DFT results

crystal & space group & case & method & κ_C/(κ_P + κ_C) at 300 K (phonon BTE, ML potential) [%] & relative weight of the four-phonon channel in the scattering of phonons that carry heat, from MLIP-based Boltzmann transport at 300 K [%] & phonon mean free path at which the normalized cumulative κ_L reaches 0.5 (BTE with an MLFF, T = 300 K) [nm] & phonon thermal conductivity along a at 300 K from the BTE with MLIP force constants [W m-1 K-1] & κ_ph,b (300 K, MLIP + BTE) [W m-1 K-1] & κ_L along c at 300 K (MLIP-BTE) [W m-1 K-1] & measured \\
\hline
Pb4Sn2Ta2O13 & #8 & temperature: 300 & Boltzmann equation in PET-MAD, on a structure that the potential relaxed and DFT didn't & 42.00 & 12.0 & 1.7 & 1.24 & 1.59 & 1.23 & - \\
BeAl2GeN4 & #31 & temperature: 300 & Boltzmann equation in PET-MAD, on a structure that the potential relaxed and DFT didn't & 0.25 & 1.3 & 234.6 & 75.74 & 73.62 & 64.44 & - \\
BaAcCoNiC4 & #76 & temperature: 300 & Boltzmann equation in PET-MAD, on a structure that the potential relaxed and DFT didn't & 15.63 & 10.2 & 25.8 & 1.59 & 1.59 & 1.27 & - \\
cubic cadmium sulphide & #216 & temperature: 300 & Boltzmann equation in PET-MAD, on a structure that the potential relaxed and DFT didn't & 1.32 & 42.2 & 153.3 & 13.81 & 13.81 & 13.81 & CdS (greenockite, P63mc): thermal conductivity = 14 W/(m K) (in the basal plane); CdS (phase not stated): thermal conductivity = 20 W/(m K) (along c, 300 K, impurities at least 1e16 cm-3) \\
Pb3CdP8N16 & Pm & temperature: 300 & Boltzmann equation in PET-MAD, on a structure that the potential relaxed and DFT didn't & 5.91 & 5.3 & 44.8 & 11.51 & 8.20 & 6.41 & - \\
Ba7Ru2O12 & P321 & temperature: 300 & Boltzmann equation in PET-MAD, on a structure that the potential relaxed and DFT didn't & 23.44 & 3.0 & 49.1 & 1.62 & 1.62 & 1.44 & - \\
Rb3TlCu4Ge4Se12 & #103 & temperature: 300 & Boltzmann equation in PET-MAD, on a structure that the potential relaxed and DFT didn't & 44.21 & 17.3 & 5.2 & 0.31 & 0.31 & 0.72 & - \\
Ag2CdNiO4 & P2/c & temperature: 300 & Boltzmann equation in PET-MAD, on a structure that the potential relaxed and DFT didn't & 3.65 & 9.2 & 41.9 & 10.53 & 3.51 & 4.53 & - \\
RbLaHgTe3 & Pnma & temperature: 300 & Boltzmann equation in PET-MAD, on a structure that the potential relaxed and DFT didn't & 22.39 & 18.9 & 5.9 & 0.36 & 0.63 & 0.18 & - \\
BaSr3Ga3Al3O12Te & #146 & temperature: 300 & Boltzmann equation in PET-MAD, on a structure that the potential relaxed and DFT didn't & 51.59 & 13.0 & 1.1 & 0.68 & 0.68 & 1.06 & - \\
AGSe & #33 & temperature: 300 & Boltzmann equation in PET-MAD, on a structure that the potential relaxed and DFT didn't & 18.95 & 23.0 & 14.8 & 0.58 & 0.67 & 0.68 & AgGaSe2 (I-42d): thermal conductivity = 1.1 W/(m K) (single crystal, in the basal plane), thermal conductivity = 1 W/(m K) (single crystal, along c) \\
MgV2O6 & C2/m & temperature: 300 & Boltzmann equation in PET-MAD, on a structure that the potential relaxed and DFT didn't & 12.49 & 8.8 & 4.7 & 4.04 & 6.23 & 3.83 & - \\
Sr5Cu6O14 & #2 & temperature: 300 & Boltzmann equation in PET-MAD, on a structure that the potential relaxed and DFT didn't & 17.53 & 8.0 & 15.8 & 2.52 & 1.43 & 2.18 & - \\
ZnBeTe2 & #115 & temperature: 300 & Boltzmann equation in PET-MAD, on a structure that the potential relaxed and DFT didn't & 0.41 & 9.4 & 339.4 & 22.51 & 22.51 & 15.64 & - \\
alpha-aluminium fluoride & #167 & temperature: 300 & Boltzmann equation in PET-MAD, on a structure that the potential relaxed and DFT didn't & 2.94 & 8.2 & 11.9 & 17.13 & 17.13 & 23.76 & AlF3 (phase not stated): thermal conductivity = 0.31 W/(m K) (cross-plane, 0.194-0.544 um film on sapphire) \\
Ag2MgSnSe4 & #82 & temperature: 300 & Boltzmann equation in PET-MAD, on a structure that the potential relaxed and DFT didn't & 20.51 & 30.7 & 11.5 & 0.60 & 0.60 & 0.49 & - \\
ThAl4C4 & #87 & temperature: 300 & Boltzmann equation in PET-MAD, on a structure that the potential relaxed and DFT didn't & 1.28 & 8.3 & 33.1 & 10.40 & 10.40 & 23.98 & - \\
lithium metaborate & #115 & temperature: 300, grain: 20 & Boltzmann equation in PET-MAD, on a structure that the potential relaxed and DFT didn't & 0.18 & 2.9 & 63.2 & 154.22 & 154.22 & 40.08 & - \\
HgZnSnTe4 & #113 & temperature: 300 & Boltzmann equation in PET-MAD, on a structure that the potential relaxed and DFT didn't & 4.77 & 14.7 & 63.3 & 1.21 & 1.21 & 1.21 & - \\
YNb3O6 & #189 & temperature: 300 & Boltzmann equation in PET-MAD, on a structure that the potential relaxed and DFT didn't & 0.65 & 3.1 & 65.1 & 36.36 & 36.36 & 16.81 & - \\
lanthanum oxytelluride & #139 & temperature: 300 & Boltzmann equation in PET-MAD, on a structure that the potential relaxed and DFT didn't & 1.00 & 11.0 & 34.6 & 11.03 & 11.03 & 5.29 & - \\
ZnInPTe & #160 & temperature: 300 & Boltzmann equation in PET-MAD, on a structure that the potential relaxed and DFT didn't & 0.00 & 16.0 & 155.2 & 18.50 & 18.50 & 13.50 & - \\
cadmium diarsenide & #98 & temperature: 300, grain: 50 & Boltzmann equation in PET-MAD, on a structure that the potential relaxed and DFT didn't & 2.61 & 12.3 & 42.6 & 2.53 & 2.53 & 4.43 & - \\
MgHfSe2 & P63/mmc & temperature: 300 & Boltzmann equation in PET-MAD, on a structure that the potential relaxed and DFT didn't & 1.51 & 5.3 & 58.7 & 11.78 & 11.78 & 12.46 & - \\